First-principles data

monoclinic Bi1 Cd1 Fe1 O6 Sr1 [P2₁], start: r²SCAN
functional: DFT (r2SCAN)
energy gap Eg of the r²SCAN calculation used as input to G₀W₀: 0.75 eV

orthorhombic Hf3 Si5 [Cmcm]
functional: DFT (r2SCAN)
ΔEf: -0.63 eV per atom